DFT results

## Al₂GaN₃ (P3m1, No. 156)
DFT (PBEsol) results
remark: doubtful
hole eff. mass (directional harmonic avg.): 0.573 m_e